Calculated properties

| formula | case | functional | remark | lattice thermal conductivity at 300 K (with only the defect's mass change) [W/(m K)] |
|---|---|---|---|---|
| 3C-SiC | sodium substitutional on carbon, 1E20 defects/cm3 of charge +3, Na relaxes away from the ideal site, phonon scattering by carriers not included | PBEsol (partly with r2SCAN force constants) + T-matrix and Boltzmann transport | the same calculation in r2SCAN missed its lab check on dopants that give free carriers; from a small supercell, whose images affect the defect strongly; rough, as a distortion around the defect is nearly unstable | 441 |